{"formula": "tantalum mononitride", "sg": "P6̄m2", "case": "Rh solute, chemical-potential range limited by precipitation of the pure elements or by vacancies forming spontaneously, without other compounds as competing phases", "xc": "DFT (r2SCAN)", "remark": "this method missed its lab check", "equilibrium activation energy for diffusion by the Ta vacancy mechanism, relative to its most stable site (Ta-rich limit) [eV]": 6.13, "equilibrium activation energy for diffusion by the N vacancy mechanism, relative to its most stable site (Ta-rich limit) [eV]": 8.84, "equilibrium activation energy for diffusion by the Ta vacancy mechanism, relative to its most stable site (N-rich limit) [eV]": 3.48, "equilibrium activation energy for diffusion by the N vacancy mechanism, relative to its most stable site (N-rich limit) [eV]": 16.80}